Computed values

Mg2MnN2(121) slab (Ibam) by r2SCAN+rVV10 => surface energy σ 1.2 J/m^2
scheelite-type ZrSiO4 by r2SCAN => density ρ 5.15 g/cm3, ΔE vs. competing phases 69 meV/atom, cohesion energy 6.95 eV atom⁻¹ [expt.: density 5.16 g/cm³ (reidite, scheelite type)]
GaVI2Br (Cmcm) by r2SCAN+rVV10 => CB to CB+1 separation ΔE at the CBM k-point 0.72 eV, minimum energy spacing between the highest and second-highest valence bands near the band edge 0.01 eV, hole effective mass in the lightest direction 4.95 m₀, largest principal effective mass of holes 8.64 m₀, splitting between the spin-up and spin-down valence band maxima 0.00 eV, energy separation between the highest and second-highest valence bands at the VBM k-point 0.09 eV
AcRhSi3(10-4) slab (C2/m) by r2SCAN => WF 3.7 eV
Be7Al2C2N4 (R-3c) by r2SCAN => total magnetic moment per atom 0.0 Bohr magnetons per atom
HgCdAs4O12 (C2/m) by r2SCAN+rVV10 => total magnetic moment per atom 0.0 Bohr magnetons per atom
CuMg(OH)4(101) slab (P-1) by r2SCAN+U+rVV10 => surface energy σ 0.6 J/m^2
CsWO3F (P-6), cesium monovacancy by the study of a defect (r2SCAN, against HSE06's band edges) => defect formation energy at mid-gap under the most favorable growth conditions 0.51 eV